LaPO4 in I41/a; r²SCAN; density: 5.231 g/cm³; mean distance to the nearest neighbour: 1.709 Å; lattice constant a: 4.995 Å; lattice constant c: 11.90 Å; mean distance from the P site to its 4 nearest neighbours: 1.545 Å; vs measured: LaPO4 (monazite, P21/c): density 5.08 g/cm³ (calculated from cell)
D022 Pt3V in I4/mmm, (100) biaxial strain, ε = +1%; PBEsol (remark: without LO-TO splitting); top optical phonon: 180 cm-1
MoNiO3 in R-3, ε_biax = +2% in the (0001) plane, all other strains zero; PBEsol; net moment: 0.20 μB/atom
α-tin monosulfide in Pnma, (001) biaxial strain, ε = -0.75%; HSE06; theoretical band gap: 1.30 eV; vs measured: unstrained SnS (orthorhombic, Pnma): band gap 1.09 eV (300 K, direct)
Ag4O3 in I4_1/amd; LDA; density of states within about 0.4 eV of the Fermi level: 0.428 states/eV per atom
HgMgTe2 in Pmn2_1, 4 GPa; HSE06 (remark: doubtful: two programs disagree under PBEsol); theoretical band gap: 1.61 eV
BiGaPt2Zr2 in I-42d; PBEsol; hole mass (harmonic mean over directions): 0.506 m_e; shear modulus (Hill average): 57.67 GPa; Young's modulus (Hill average): 151.9 GPa; elastic constant C11: 201.7 GPa; elastic constant C12: 107.6 GPa
Cu2ThK2S4 in C2/m, 6 GPa; r²SCAN; lowest optical phonon at the zone centre (negative if imaginary): 84.78 cm⁻¹
Pt2CoAl in P4/mmm; optB86b-vdW; density of states within about 0.2 eV of the Fermi level: 1.093 states/eV per atom; mean Fermi velocity: 2.255 10⁵ m/s; spin polarisation near the Fermi level: -64.06 %; largest spin moment on one atom: 1.503 μB
Hg4S3Te in R3m; LDA; bulk modulus: 61 GPa
sodium hexafluorostannate in P-31m; PET-MAD-S 1.6 (machine-learned potential); lowest optical phonon at the zone centre (negative if imaginary): 57.88 cm⁻¹
Zn2Cd2BeSe5 in Imm2; PBEsol; transverse speed of sound in a polycrystal: 2.113 km/s; elastic Debye temperature: 246.8 K
Sb4SSeTe4 in Pm; BEEF-vdW; mean electron mass: 0.19 m_e
GaSrAs in P3m1, lattice fixed to that of SrGaSb; PBEsol; theoretical smallest direct gap: 0.735 eV
ZnMgSeTe in R3m; HSE06; theoretical band gap: 2.48 eV
Mg2Si2PSb2As in C2; r²SCAN+rVV10; energy of formation: -0.24 eV/atom